DFT results

Task: estimate the HSE result for S substituting for N in Sc4Ge2N in I4/mmm (1 in 5).
Answer: substitution energy E_sub 2.3 eV

Task: estimate the GGA-PBEsol result for Be substituting for Bi in rhombohedral Bi in R-3m (1 in 32) (remark: doubtful: it relaxed to a cell whose proportions differ from the given one's by over 8%).
Answer: substitution energy E_sub 1.8 eV

Q: What does GGA-PBEsol give for substitutional selenium on the phosphorus site (Se(P)) in ScZr₂P in Cmcm, orthorhombic (1 out of 6)?
A: The substitution energy E_sub is 0.3 eV.

Task: estimate the r²SCAN result for Hf substituting for Nb in TaNb2MoCo8 in P-4m2 (1 in 4) (remark: doubtful: the cells may be in different spin or electronic states, so their differences needn't come from the stated change).
Answer: substitution energy E_sub -3.0 eV

Q: What does SCAN give for substitutional magnesium on the silicon site (Mg(Si)) in ZrSiO₄ in I4₁/amd, tetragonal (1 out of 6) (remark: doubtful: it includes the strain energy of another functional's geometry)?
A: The substitution energy E_sub is 7.7 eV.

Q: What does r²SCAN give for substitutional indium on the copper site (In(Cu)) in Cu₃AsS₄ in P-43m, cubic (1 out of 12)?
A: The substitution energy E_sub is -0.1 eV.

Task: estimate the r²SCAN result for B substituting for S (next to 1 Ca and 3 Mo) in CaMo6S8 in R-3 (1 in 16).
Answer: substitution energy E_sub 4.0 eV

Task: estimate the DFT-LDA result for substitutional lead on the gallium site (Pb(Ga)) (next to 8 Ga and 4 Mn) in Mn₂Ga₃ in P4/m, tetragonal (1 out of 18) (remark: doubtful: it includes the strain energy of another functional's geometry).
Answer: substitution energy E_sub 3.4 eV

Task: estimate the DFT-LDA result for substitutional zinc on the indium site (Zn(In)) in MgSc₂In in Cmcm, orthorhombic (1 out of 12) (remark: doubtful: it includes the strain energy of another functional's geometry).
Answer: substitution energy E_sub 0.7 eV

Q: What does SevenNet-0 (machine-learned potential) give for substitutional lithium on the copper site (Li(Cu)) in ZrCuGa in Pnma, orthorhombic (1 out of 8)?
A: The substitution energy E_sub is 0.5 eV.

Task: estimate the OFR2 result for substitutional zinc on the platinum site (Zn(Pt)) in MoPt₄ in C2/m, monoclinic (1 out of 24) (remark: doubtful: it includes the strain energy of another functional's geometry).
Answer: substitution energy E_sub -0.6 eV

Q: What does r²SCAN give for substitutional beryllium on the magnesium site (Be(Mg)) (next to 1 S and 3 Se) in ordered Mg₀.₅Cd₀.₅S₀.₅Se₀.₅ in Cm, monoclinic (1 out of 8)?
A: The substitution energy E_sub is 1.3 eV.

Q: What does HSE give for Li substituting for Ag in NbPd9Ag2 in P4/mmm (1 in 4)?
A: The substitution energy E_sub is -0.9 eV.

Task: estimate the GGA-PBEsol result for substitutional palladium on the nickel site (Pd(Ni)) (site 3 of 3) in MoNi₅ in Cmmm, orthorhombic (1 out of 30).
Answer: substitution energy E_sub 0.1 eV

Task: estimate the HSE result for substitutional yttrium on the tantalum site (Y(Ta)) in rock-salt TaC (1 out of 16) (remark: doubtful).
Answer: substitution energy E_sub 1.0 eV

Q: What does AM05 give for substitutional lead on the silicon site (Pb(Si)) in PtGaSi in F-43m, cubic (1 out of 8) (remark: doubtful: it includes the strain energy of another functional's geometry)?
A: The substitution energy E_sub is 1.4 eV.